## ordered MgIn0.5Al1.5O4 (space group R-3m, no. 166)
PBEsol results
total (electronic + ionic) dielectric constant: 9.2

## Zr3Pd4Bi4 (space group I-42m, no. 121)
PBEsol results
remark: doubtful
total (electronic + ionic) dielectric constant: 25.6

## RbPtO6Br (space group P312)
r2SCAN+D3(BJ)-ATM results
total (electronic + ionic) dielectric constant: 7.8

## Li3BrICl (space group Cc, no. 9), (100) in-plane biaxial strain of +0.75%
PBEsol results
total (electronic + ionic) dielectric constant: 5.1

## ordered Mg0.75Cd0.25S0.25Se0.25Te0.5 (space group Cm, no. 8), under 1 GPa pressure
PBEsol results
total (electronic + ionic) dielectric constant: 8.3

## MgAgF3 (space group R-3, no. 148)
PBEsol results
total (electronic + ionic) dielectric constant: 7.4

## lithium oxide (space group Fm-3m, no. 225), shear strain of +2.25% between the [001] and [110] directions
PBEsol results
total (electronic + ionic) dielectric constant: 7.5
measured: unstrained Li2O (Fm-3m): static permittivity = 6 (at 7-15 GHz, before irradiation, microwave cavity perturbation)

## Sr2LaAgF8 (space group I4/mmm)
r2SCAN results
total (electronic + ionic) dielectric constant: 7.9

## ordered Ba0.2Ca0.8O (space group C2/m, no. 12)
r2SCAN results
total (electronic + ionic) dielectric constant: 23.3

## ScBiSe3 (space group P21/m, no. 11)
PBEsol results
remark: doubtful
total (electronic + ionic) dielectric constant: 31.7

## ordered BaSrTiSe2.5S1.5 (space group P1, no. 1)
PBEsol results
total (electronic + ionic) dielectric constant: 15.2

## InScGe2O7 (space group C2, no. 5)
r2SCAN results
total (electronic + ionic) dielectric constant: 13.6